Q: What does DFT (LDA) give for Ge3 Mg1 O4 [Amm2]?
A: The conduction-band effective mass is 0.38 m0.

Task: estimate the DFT (LDA) result for the (11-20) surface of AuGaTe2 [P3m1] (4.4 Å film).
Answer: calculated band gap E$_g$ 1.40 eV